DFT results

| Formula | Space group | Case | Functional | Calculated minimum direct energy gap [eV] |
|---|---|---|---|---|
| Sn2ZrS2Se4 | Cm | - | HSE12s | 1.539 |
| ordered Zr0.75Ti0.25S2 | R-3m | two-dimensional crystal, layer count 2 | GW (G0W0@r²SCAN) | 1.867 |
| ordered ZrS1.5Se0.5 | Pmn2_1 | two-dimensional crystal, layer count 2 | HSE06+D3 | 1.616 |
| AcZnAsO | P4/nmm | - | r²SCAN | 0.692 |